{"compound": "CdCl2-type nickel dioxide", "system": "freestanding sheet, 2-layer-thick film", "method": "r2SCAN+D3(BJ)", "remark": "doubtful: two programs disagree under rVV10", "hole mass (harmonic mean over directions) [m_e]": 3.009}
{"compound": "ordered Ga0.5Al0.5Se0.5S0.5", "space_group": "P3m1, #156", "system": "freestanding sheet, 1 monolayer", "method": "rVV10", "hole mass (harmonic mean over directions) [m_e]": 0.260}
{"compound": "InAgBaP2", "space_group": "C2/m, #12", "method": "r2SCAN+D4", "hole mass (harmonic mean over directions) [m_e]": 0.561}
{"compound": "ordered Si0.75Ge0.25S", "space_group": "C2, #5", "method": "EV93", "hole mass (harmonic mean over directions) [m_e]": 0.447}
{"compound": "GaCd2LiS4", "space_group": "I-42m, #121", "method": "PBEsol", "hole mass (harmonic mean over directions) [m_e]": 0.460, "shear modulus (Hill average) [GPa]": 18.87, "Young's modulus (Hill average) [GPa]": 50.58, "elastic constant C11 [GPa]": 68.68, "elastic constant C12 [GPa]": 42.67, "elastic constant C13 [GPa]": 46.80}
{"compound": "ordered Hf0.6Zr0.4S0.4Se1.6", "space_group": "Cm, #8", "method": "rVV10", "hole mass (harmonic mean over directions) [m_e]": 0.504}
{"compound": "AuLaO", "space_group": "P4/nmm, #129", "method": "PBEsol", "remark": "doubtful: the gap is so narrow that the bands may be inverted", "hole mass (harmonic mean over directions) [m_e]": 0.526}
{"compound": "CdSrAsI", "space_group": "R-3m, #166", "system": "freestanding sheet, 2-layer-thick film", "method": "r2SCAN+D3(BJ)", "hole mass (harmonic mean over directions) [m_e]": 0.256}
{"compound": "ReMoTaSe6", "space_group": "Cm, #8", "method": "r2SCAN+D3(BJ)", "hole mass (harmonic mean over directions) [m_e]": 1.155}
{"compound": "NiRuTa2Si2", "space_group": "R3m, #160", "method": "HSE06", "remark": "doubtful", "hole mass (harmonic mean over directions) [m_e]": 0.692}
{"compound": "ordered KLi2Sb0.5As0.5", "space_group": "Pmm2, #25", "method": "HSE06", "hole mass (harmonic mean over directions) [m_e]": 0.381, "energy of mixing from KLi2As and KLi2Sb in the Pmmn structure [meV/atom]": 7.430}
{"compound": "In2AlGaSe6", "space_group": "P1", "method": "MGGAC", "remark": "doubtful", "hole mass (harmonic mean over directions) [m_e]": 0.599}
{"compound": "HfCu2Tl2S4", "space_group": "C2/m, #12", "method": "LDA", "remark": "doubtful", "hole mass (harmonic mean over directions) [m_e]": 0.745}
{"compound": "In7GaAl2P6As4", "space_group": "C2", "method": "r2SCAN+D3(BJ)", "hole mass (harmonic mean over directions) [m_e]": 0.194}
{"compound": "TaCsP2O8", "space_group": "C2/m, #12", "method": "r2SCAN+rVV10", "remark": "doubtful", "hole mass (harmonic mean over directions) [m_e]": 4.159}
{"compound": "SnBa4S5", "space_group": "I4/m, #87", "method": "TASK", "remark": "doubtful", "hole mass (harmonic mean over directions) [m_e]": 0.615}
{"compound": "CdHgZn8Se6Te4", "space_group": "C2", "method": "r2SCAN", "hole mass (harmonic mean over directions) [m_e]": 0.244, "energy of mixing from CdZn4Se3Te2 and HgZn4Se3Te2 in the Imm2 structure [meV/atom]": -0.150}
{"compound": "Mo3Se4Te2", "space_group": "Cm", "method": "vdW-DF2", "hole mass (harmonic mean over directions) [m_e]": 1.194}
{"compound": "TiInAg2CuSe4", "space_group": "P-42m, #111", "method": "PBEsol", "remark": "doubtful", "hole mass (harmonic mean over directions) [m_e]": 0.882}
{"compound": "ordered Cd0.8Hg0.2S0.8Te0.2", "space_group": "Imm2, #44", "method": "PBEsol", "remark": "doubtful: the gap is so narrow that the bands may be inverted", "hole mass (harmonic mean over directions) [m_e]": 0.123}
{"compound": "AgYS2", "space_group": "C2/m, #12", "method": "TASK", "hole mass (harmonic mean over directions) [m_e]": 0.539}
{"compound": "WMoSrS6", "space_group": "C2, #5", "method": "PBEsol", "remark": "doubtful", "hole mass (harmonic mean over directions) [m_e]": 1.093}
{"compound": "AlGaSe3", "space_group": "C2/m, #12", "system": "freestanding sheet, 1 monolayer", "method": "vdW-DF-C09", "hole mass (harmonic mean over directions) [m_e]": 2.802}
{"compound": "HfCa6O8", "space_group": "Fm-3m, #225", "method": "TASK", "hole mass (harmonic mean over directions) [m_e]": 1.552}
{"compound": "ZnGeSbP", "space_group": "I2_12_12_1, #24", "method": "HSE06", "hole mass (harmonic mean over directions) [m_e]": 0.138, "energy of mixing from ZnGeP2 and ZnGeSb2 in the I-42d structure [meV/atom]": 68.82}
{"compound": "In3YLa2SeS5", "space_group": "Cm, #8", "method": "r2SCAN", "hole mass (harmonic mean over directions) [m_e]": 0.363, "energy of mixing from La2YIn3S6 and La2YIn3Se6 in the C2/m structure [meV/atom]": -2.035}
{"compound": "ordered Hf0.25Zr0.75O2", "space_group": "Pm, #6", "method": "r2SCAN", "hole mass (harmonic mean over directions) [m_e]": 1.161, "median energy of the optical transitions [eV]": 8.591, "energy of mixing from HfO2 and ZrO2 in the Pnma structure [meV/atom]": 0.794}
{"compound": "Zn3Se2Te", "space_group": "Cc, #9", "method": "LDA", "hole mass (harmonic mean over directions) [m_e]": 0.188}
{"compound": "MgAg2SiTe3S", "space_group": "Cm", "method": "HSE06", "hole mass (harmonic mean over directions) [m_e]": 0.540}
{"compound": "B5P2AsSb2", "space_group": "C2, #5", "method": "SG4", "hole mass (harmonic mean over directions) [m_e]": 0.304}
{"compound": "Sn2Si5", "space_group": "C2/m, #12", "method": "r2SCAN", "remark": "doubtful: the gap is so narrow that the bands may be inverted", "hole mass (harmonic mean over directions) [m_e]": 0.174}
{"compound": "ThBa2Li2S5", "space_group": "C2/m, #12", "method": "r2SCAN", "hole mass (harmonic mean over directions) [m_e]": 0.761}